With PBEsol ΔSCF on r2SCAN+rVV10 geometries, we obtain for a Hf atom (bonded to 10 C and 2 Cl, and to O of the surface) of intact adsorbed HfCp2Cl2 on hydroxylated monoclinic HfO2(-111), with 2.3 terminal OH and 2.3 bridging OH per nm² (coverage 0.76 per nm²) (remark: its lab check passed, but had no case like this; its calibration, in a metal, may not carry over; less sure for a transition metal in a compound) a core-level Hf 4f7/2 binding energy (from the vacuum level of the adsorbate-free surface, calibrated to one measured line) of 21.31 eV.